Calculated properties

According to r2SCAN+D4, antimonyl bromide (P21, monoclinic) has a calculated density of 5.39 g/cm³ and a ΔE vs. competing phases of 20 meV atom⁻¹.
According to vdW-DF-cx, Ba2AsBr (R-3m, rhombohedral) has a calculated density of 4.77 g/cm³ and a ΔE vs. competing phases of -32 meV atom⁻¹.
According to DFT-PBEsol, Na2Dy3O(BO3)3 (P1, triclinic) has a calculated density of 5.53 g/cm³.
At the r2SCAN+rVV10 level, (HCl)(HI)2 (Cmc21) shows a calculated density of 3.20 g/cm³ and an atomisation energy per atom of 2.07 eV/atom.
At the DFT-r2SCAN level, Li3Al2Nb3O12 (R-3, rhombohedral) shows a calculated density of 4.57 g/cm³, a ΔE vs. competing phases of 56 meV atom⁻¹ and an atomisation energy per atom of 6.14 eV/atom.
At the DFT-r2SCAN level, ThB2P2O10 (P2/c, monoclinic) (ISPIN = 1) shows a calculated density of 3.80 g/cm³ and an atomisation energy per atom of 6.37 eV/atom.
According to DFT-r2SCAN, K5Li4Au (P-3m1, trigonal) has a calculated density of 1.60 g/cm³, a ΔE vs. competing phases of 79 meV atom⁻¹, an atomisation energy per atom of 1.48 eV/atom and a Fermi-level density of states of 0.47 per eV per atom.
At the DFT-r2SCAN level, Ta2FeH2 (I4/mmm, tetragonal) shows a calculated density of 13.28 g/cm³, a ΔE vs. competing phases of 41 meV atom⁻¹, an atomisation energy per atom of 5.18 eV/atom and a Fermi-level density of states of 0.38 per eV per atom.
At the r2SCAN+rVV10 level, CsAsO2 (Ima2) shows a calculated density of 4.18 g/cm³ and an atomisation energy per atom of 3.99 eV/atom.
According to DFT-r2SCAN, La3Rh4Ge16 (I4/mmm, tetragonal) has a calculated density of 7.21 g/cm³, a ΔE vs. competing phases of 119 meV atom⁻¹, an atomisation energy per atom of 4.61 eV/atom and a Fermi-level density of states of 0.39 per eV per atom.
According to DFT-r2SCAN, CaCu2Te2 (P-3m1, trigonal) has a calculated density of 5.89 g/cm³, a ΔE vs. competing phases of 84 meV atom⁻¹ and an atomisation energy per atom of 3.61 eV/atom.
According to DFT-r2SCAN, SnTa2O6 (C2/c) has a calculated density of 8.20 g/cm³, a ΔE vs. competing phases of -28 meV atom⁻¹ and an atomisation energy per atom of 6.77 eV/atom.